With linear response in r2SCAN, we obtain for cubic HfTa3Nb4 (Im-3m) an electron-phonon coupling λ of 1.53.

Calculations on tetragonal PbZr2O2 (I4/mmm) with linear response in r2SCAN yield an electron-phonon coupling λ of 0.68.

Calculations on trigonal In3O (P-3m1) with linear response in r2SCAN yield an electron-phonon coupling λ of 0.83.

With linear response in r2SCAN, we obtain for trigonal ScAsS (P3m1) (spin-orbit: if heavy) an electron-phonon coupling λ of 0.46.

Calculations on tetragonal VB (I41/amd) (spin-orbit: if heavy) with linear response in r2SCAN yield an electron-phonon coupling λ of 0.23.

Calculations on tetragonal LaRhAs (I41md) (spin-orbit: if heavy) with linear response in r2SCAN yield an electron-phonon coupling λ of 0.60.

With linear response in r2SCAN, we obtain for cubic Ti2TcRu (Fm-3m) (spin-orbit: if heavy) an electron-phonon coupling λ of 0.31.

With linear response in PBEsol, we obtain for NbMo4N3 (C2/m) an electron-phonon coupling λ of 1.24.

Calculations on hexagonal TmTa5B12 (P6/mmm) with linear response in r2SCAN yield an electron-phonon coupling λ of 0.52.

With linear response in r2SCAN, we obtain for hexagonal CaNb2CN2 (P63/mmc) (spin-orbit: if heavy) an electron-phonon coupling λ of 0.77.

Calculations on monoclinic Ti4N3 (C2/m) with linear response in r2SCAN yield an electron-phonon coupling λ of 0.40.

Calculations on TiNb2C3 (P-3m1) with linear response in PBEsol yield an electron-phonon coupling λ of 0.59.

Calculations on tetragonal Zr4Tc (I4/m) (spin-orbit: if heavy) with linear response in r2SCAN yield an electron-phonon coupling λ of 0.71.

With linear response in r2SCAN, we obtain for trigonal Nb4C3Br2 (P-3m1) (spin-orbit: if heavy) an electron-phonon coupling λ of 0.65.

With linear response in r2SCAN, we obtain for SrRh2B2 (Fddd) (spin-orbit: if heavy) an electron-phonon coupling λ of 0.20.

With linear response in r2SCAN, we obtain for tetragonal ZrTiN2 (I41/amd) (spin-orbit: if heavy) an electron-phonon coupling λ of 1.02.